- (102) tetragonal NiSi3P4 surface (I-42m), outermost layer NiSi3P4, subsurface NiSi3P4, from the bulk band edges: hybrid DFT (HSE06) ionization energy 5.5 eV
- (001) orthorhombic Co7Nb2 surface (Fmmm), outermost layer 2 Co, subsurface Nb: DFT (r2SCAN) tensile surface stress averaged over directions 1.1 N/m
- (110) olivine Mn2GeS4 surface, outermost layer 2 S, subsurface GeS2: DFT (r2SCAN) surface energy 0.7 J/m2
- monoclinic MoErO4Cl (C2/m), S substitutional on Cl (S_{Cl}): hybrid DFT (HSE06) (remark: further charges may be stable; 4f levels left out) transition level above valence band (+3/+1) 0.78 eV, transition level below conduction band (+3/+1) 2.97 eV, transition level above valence band (+1/0) 2.41 eV, transition level below conduction band (+1/0) 1.35 eV, transition level above valence band (0/-1) 2.57 eV, transition level below conduction band (0/-1) 1.18 eV
- monoclinic RbBS3 (P2_1/c), N substitutional on S (N_{S}), 4e site (0.06, 0.7, 0.87): r2SCAN with HSE06 band edges unpaired electrons (charge +1) 0.00, unpaired electrons (charge 0) 1, unpaired electrons (charge -1) 0.00
- tetragonal Cd2SeS (P-4m2), Li substitutional on Cd (Li_{Cd}): r2SCAN+rVV10 with HSE06 band edges transition level above valence band (0/-1) 0.09 eV, transition level below conduction band (0/-1) 1.67 eV
- alpha-calcium fluoride, O–F complex (O_{F}–F_{i}): hybrid DFT (HSE06) (remark: O_F–F_i(+2) has rearranged away from the named sites; O_F–F_i(+1) has rearranged away from the named sites) transition level above valence band (+2/+1) 0.62 eV, transition level below conduction band (+2/+1) 8.83 eV
- B2 TiRh (Pm-3m), (100) surface, ending in half a plane of Rh over Ti: DFT (r2SCAN) work function 4.1 eV